Calculated properties

clean Co(0001), surface Co atom (bonded to 9 Co, and to O and C of the adsorbate; level with the adsorbate-free surface's top heavy atom; one of 2 alike) beside reacted Mo(CO)6 (split into C5MoO5 (on Co) and CO (on Co)), coverage 1.19 per nm² by RPBE ΔSCF on r2SCAN+rVV10 geometries (remark: its lab check passed, but had no case like this; its calibration, in a metal, may not carry over; other products may be lower; about the mean of a spin-split line) → Co 2p3/2 core-level binding energy relative to EF (calibrated against one experimental peak) 778.12 eV
(111)-oriented CoSi2 with a bare surface ending in the atomic planes Si, Co, Si, surface Co atom (bonded to 7 Si, and to In of the adsorbate; 0.5 Å below the adsorbate-free surface's top heavy atom) beside intact adsorbed InCl3, coverage 0.91 per nm² by r2SCAN ΔSCF on r2SCAN+rVV10 geometries (remark: its lab check passed, but had no case like this; its calibration, in a metal, may not carry over; at best metastable, as a reacted form is lower) → Co 2p3/2 core-level binding energy relative to EF (calibrated against one experimental peak) 778.54 eV